According to effective-mass theory with HSE06 parameters and dopant level, Ge-doped GaAs (1×10¹³ cm⁻³) under +0.4% strain has an impurity ionization energy of 27.9 meV and a r.m.s. radius of 3.48 nm. According to VASP (r2SCAN), GaP:Cd ([Cd] = 2×10¹⁶ cm⁻³, ε = +0.6%) has an impurity ionization energy of 64.6 meV, a r.m.s. radius of 1.83 nm and a carrier freeze-out temperature of 161 K. At the VASP (r2SCAN) level, Mg-doped GaP (1.2×10¹⁵ cm⁻³) under +0.43% strain shows an impurity ionization energy of 46.3 meV, a r.m.s. radius of 2.44 nm and a carrier freeze-out temperature of 84.4 K. According to VASP (PBEsol), silicon under +0.6% strain with gallium impurities at a concentration of 3×10¹⁶/cm³ has an impurity ionization energy of 39.0 meV and a carrier freeze-out temperature of 128 K.